Simulation summary

Task: estimate the Boltzmann equation in the hybrid HSE06 result for Ca2O7Ta2 (space group No. 227).
Answer: share of the lattice thermal conductivity that is tunnelling between modes at 300 K by the Boltzmann equation in HSE06 22.00 %, ratio of the best direction's lattice thermal conductivity to the worst's at 300 K by the Boltzmann equation in HSE06 1.00, lattice thermal conductivity in its worst direction at 300 K by the Boltzmann equation in HSE06 3.02 W/(m K), mean width of the phonons, as a share of their frequency, in HSE06 at 300 K 3.8 % and mean lattice thermal conductivity in HSE06 at 300 K 3.02 W/(m K)